- Ru(0001) with adsorbed BC: rev-vdW-DF2 d(B_ads–Ru_surf), shortest 2.06 Å, d(C_ads–Ru_surf), shortest 1.97 Å, d(B–C) in the adsorbate 1.52 Å